* (0001)-oriented Mn2MgF6 surface in R-3, 10.1 Å film: PBEsol+DMFT long-time d-shell moment in the paramagnet (maximum over sites) 4.920 μ_B, largest instantaneous d-shell magnetic moment 4.928 μ_B
* ReTe2, neutral Te vacancy (site 1 of 4) in a sheet, 36-atom cell: HSE06 (remark: doubtful) IP 4.68 eV
* Cs2NpBr6 in Fm-3m: PBEsol+SOC net magnetic moment μ 0.30 μB/atom
* MgMnF4 in P21/c, Br substituting for F (next to 1 Mg and 2 Mn), 1 in 24: HLE16 total magnetization of the cell 0.000 μ_B, largest local magnetic moment (spin contribution) 4.743 μ_B